DFT results

[r²SCAN] 2H-AlN, silicon-silicon pair (Si(Al)–Si(Al)), charge 0, atom: N with 1 Si at 1.71 Å and 2 Al at 1.86 Å, 1.7 Å from the defect: ground-state q_Bader(N) = -2.30 e, defect-induced change in the Bader charge on nitrogen = 0.10 e
[r²SCAN on r²SCAN+rVV10 geometries] bare Cu(110) surface, N atom (in NH2; bonded to 2 H, and to 2 Cu of the surface) of the adsorbed product of the step NH3 → NH2* + H* (NH3 dissociates at a bond to H), 0.93 nm⁻² coverage (remark: the product may have lower forms): ground-state partial charge on N from Bader analysis = -1.25 e, final-state partial charge on N from Bader analysis, including the charge of the core hole = -1.26 e, gain in QTAIM electron population of the adsorbate due to the core hole (exaggerates the charge transfer) = 0.52